First-principles data

amorphous InGaZnO4, O atom (bonded to 2 In, 1 Ga and 1 Zn; 2.92 Å from the defect) at interstitial H (charge -1; as H on metal; nearest metals Zn at 1.6 Å, Zn at 1.7 Å, In at 3.2 Å, In at 3.2 Å and Ga at 3.3 Å) by r2SCAN (remark: not checked against measurements; a learned potential made the glass; usually not the lowest form at this charge; without the cell's charged background, about 0.2 eV higher per unit of positive charge; with the core hole its sign may differ) -> O 1s XPS binding energy shift (initial-state approximation) referenced to the mean of all O sites in the defect-free film 0.34 eV, initial-state O 1s core-level binding energy shift relative to the same atom in the defect-free structure -0.04 eV